Computed values

DFT (r2SCAN) gives the (001) surface plane of ordered Sn0.25Si0.75 (Cmcm) (hydrogen-terminated film, 8.0 Å thick) an EA of 3.43 eV. HSE03 gives the (11-20) surface plane of ordered In0.6Ga0.2Al0.2P (R3m) (film thickness 8.1 Å) an EA of 3.79 eV. DFT (r2SCAN) gives the (11-20) surface plane of Ga2AlP2As (P3m1) (film thickness 7.9 Å) an EA of 4.10 eV. DFT (r2SCAN) predicts that a 2D sheet of 2H-WTe2 (P6_3/mmc) (3 ML) has an EA of 3.69 eV. DFT (PBEsol) predicts that the (11-20) surface plane of ordered Ge0.25Si0.75 (P3m1) (hydrogen-terminated film, 5.8 Å thick) has an EA of 3.05 eV. DFT (PBEsol) predicts that a 2D sheet of Mo3Se4S2 has an EA of 4.00 eV. PBE+D3(BJ) predicts that the (10-10) surface plane of LuF3 (P-3m1) (film thickness 16.5 Å) has an EA of 2.09 eV. DFT (PBEsol) gives the (11-20) surface of wurtzite SnC (P63mc) (5.3 Å film, hydrogen-capped) an EA of 2.07 eV. PBE+D3(BJ) gives a sheet of W2S3Se (Pmn21) (3 layers) (remark: doubtful) an EA of 4.70 eV. DFT (PBEsol) predicts that the (100) surface of ZnO (P42/mnm) (11.0 Å film) has an EA of 4.71 eV. Experimentally, ZnO (P63mc) has an electron affinity of 4.2 eV. DFT (r2SCAN) predicts that the (11-20) surface plane of Ge3SSeTe (P3m1) (film thickness 9.9 Å) has an EA of 4.14 eV. DFT (PBEsol) predicts that the (100) surface of LiMnPO4 (I-4) (12.1 Å film) has an EA of 3.85 eV. HSE06@PBE gives the (11-20) surface plane of Ga3P2As (P3m1) (film thickness 3.9 Å) an EA of 3.38 eV. rVV10 gives the (11-20) surface plane of CuPt-type In0.5Al0.5P (film thickness 4.0 Å) an EA of 3.80 eV. r²SCAN+D3(BJ) predicts that a 2D sheet of BiSbSeTe2 (C2/m) (2 ML) has an EA of 4.42 eV. DFT (PBEsol) gives the (100) surface plane of t-ZrO2 (film thickness 3.6 Å) an EA of 2.63 eV. When ZrO2 (phase not stated) is measured, the electron affinity is 2.4 eV.